{"formula": "monoclinic HfO2", "case": "Ag interstitial migration, path: the lowest for long-range travel within one plane, charge +2", "xc": "PBEsol", "remark": "a rival form or path lies close; the supercell may bias an open shell's anisotropy; not checked against measurements", "lowest principal value of the saddle's elastic dipole less the ground state's orientation average (positive if it expands the crystal) [eV]": -2.2, "middle principal value of the saddle's elastic dipole less the ground state's orientation average (positive if it expands the crystal) [eV]": 13.0, "highest principal value of the saddle's elastic dipole less the ground state's orientation average (positive if it expands the crystal) [eV]": 19.2}